## strontium yttrium gold germanide (SrYAu2Ge2) (P-3m1)
DFT-r2SCAN results
interband ε2 (3 eV): 6.1
interband ε2 (5 eV): 7.9

## C3 N1 Ti4 (Pm-3m)
DFT-r2SCAN results
interband ε2 (3 eV): 17
interband ε2 (5 eV): 11

## SrIr3Ga4 (P4/mmm)
DFT-r2SCAN results
interband ε2 (0.5 eV): 79
interband ε2 (0.75 eV): 47
interband ε2 (1 eV): 33
interband ε2 (1.25 eV): 22
interband ε2 (1.5 eV): 22
interband ε2 (2 eV): 19

## La3Au4Sn2 (C2/m)
DFT-r2SCAN results
interband ε2 (3 eV): 9.8
interband ε2 (5 eV): 8.5

## Sc3Pd2Zn3 (P-62m)
DFT-r2SCAN results
interband ε2 (0.5 eV): 115
interband ε2 (0.75 eV): 83
interband ε2 (1 eV): 44
interband ε2 (1.25 eV): 26
interband ε2 (1.5 eV): 18
interband ε2 (2 eV): 15

## spinel Ni2CoS4
DFT-r2SCAN results
interband ε2 (0.5 eV): 34
interband ε2 (0.75 eV): 23
interband ε2 (1 eV): 27
interband ε2 (1.25 eV): 17
interband ε2 (1.5 eV): 14
interband ε2 (2 eV): 16

## Sc3Bi (I4/mmm)
DFT-r2SCAN results
interband ε2 (3 eV): 13
interband ε2 (5 eV): 7.9

## Sc4RhCu2In intermetallic (R-3m)
DFT-r2SCAN results
interband ε2 (0.5 eV): 58
interband ε2 (0.75 eV): 48
interband ε2 (1 eV): 26
interband ε2 (1.25 eV): 17
interband ε2 (1.5 eV): 13
interband ε2 (2 eV): 11

## B20 PtAl (P213)
DFT-r2SCAN results
interband ε2 (0.5 eV): 6.8
interband ε2 (0.75 eV): 6.6
interband ε2 (1 eV): 17
interband ε2 (1.25 eV): 52
interband ε2 (1.5 eV): 47
interband ε2 (2 eV): 18

## SrAgZnAl2 intermetallic (Imm2)
DFT-r2SCAN results
interband ε2 (0.5 eV): 45
interband ε2 (0.75 eV): 31
interband ε2 (1 eV): 17
interband ε2 (1.25 eV): 20
interband ε2 (1.5 eV): 20
interband ε2 (2 eV): 15

## Ta2VRh intermetallic (Ama2)
DFT-r2SCAN results
interband ε2 (0.5 eV): 99
interband ε2 (0.75 eV): 74
interband ε2 (1 eV): 53
interband ε2 (1.25 eV): 49
interband ε2 (1.5 eV): 50
interband ε2 (2 eV): 42

## Au5Bi intermetallic (Cmmm)
DFT-r2SCAN results
interband ε2 (0.5 eV): 73
interband ε2 (0.75 eV): 45
interband ε2 (1 eV): 40
interband ε2 (1.25 eV): 42
interband ε2 (1.5 eV): 37
interband ε2 (2 eV): 23

## Bi2 Ge2 Y5 (Cmce)
r2SCAN+rVV10 results
interband ε2 (3 eV): 10
interband ε2 (5 eV): 10

## Sc4Rh2ZnGa intermetallic (R-3m)
DFT-r2SCAN results
interband ε2 (0.5 eV): 57
interband ε2 (0.75 eV): 56
interband ε2 (1 eV): 25
interband ε2 (1.25 eV): 11
interband ε2 (1.5 eV): 6.7
interband ε2 (2 eV): 6.2

## SrRhCuZn (R3m)
DFT-r2SCAN results
interband ε2 (0.5 eV): 51
interband ε2 (0.75 eV): 22
interband ε2 (1 eV): 17
interband ε2 (1.25 eV): 15
interband ε2 (1.5 eV): 13
interband ε2 (2 eV): 14

## PtZnAl intermetallic (Cmcm)
DFT-r2SCAN results
interband ε2 (3 eV): 13
interband ε2 (5 eV): 7.3

## CaYPd intermetallic (I4mm)
DFT-r2SCAN results
interband ε2 (0.5 eV): 47
interband ε2 (0.75 eV): 22
interband ε2 (1 eV): 21
interband ε2 (1.25 eV): 28
interband ε2 (1.5 eV): 18
interband ε2 (2 eV): 7.9

## strontium copper ruthenium oxide (Sr2CuRuO6) (I4/m)
r2SCAN+U results
interband ε2 (3 eV): 6.4
interband ε2 (5 eV): 6.0

## Zr3Ni2In3 intermetallic (P-62m)
DFT-r2SCAN results
interband ε2 (0.5 eV): 48
interband ε2 (0.75 eV): 20
interband ε2 (1 eV): 27
interband ε2 (1.25 eV): 39
interband ε2 (1.5 eV): 37
interband ε2 (2 eV): 22

## Pt2Cu5Au2 intermetallic (C2/m)
DFT-r2SCAN results
interband ε2 (3 eV): 10
interband ε2 (5 eV): 5.6

## Sr2PdGa3Al4 intermetallic (P-4m2)
DFT-r2SCAN results
interband ε2 (0.5 eV): 42
interband ε2 (0.75 eV): 42
interband ε2 (1 eV): 22
interband ε2 (1.25 eV): 19
interband ε2 (1.5 eV): 17
interband ε2 (2 eV): 22

## barium lanthanum rhodium nitride (BaLaRh2N2) (P-4m2)
DFT-r2SCAN results
interband ε2 (0.5 eV): 12
interband ε2 (0.75 eV): 15
interband ε2 (1 eV): 13
interband ε2 (1.25 eV): 11
interband ε2 (1.5 eV): 7.8
interband ε2 (2 eV): 7.5

## holmium rhodium silicide (Ho2RhSi3) (P63/mmc)
DFT-r2SCAN results
interband ε2 (0.5 eV): 30
interband ε2 (0.75 eV): 30
interband ε2 (1 eV): 25
interband ε2 (1.25 eV): 16
interband ε2 (1.5 eV): 19
interband ε2 (2 eV): 23

## MnFe4Al3 (P4/mmm)
DFT-r2SCAN results
interband ε2 (3 eV): 16
interband ε2 (5 eV): 12